Task: estimate the DD-RSH-CAM result for C vacancy in 6H-SiC (P63mc) (site 2b at 1/3 2/3 0.04) (remark: further charges may be stable).
Answer: FWHM at room temperature of the luminescence from hole capture by a centre of charge +1 0.50 eV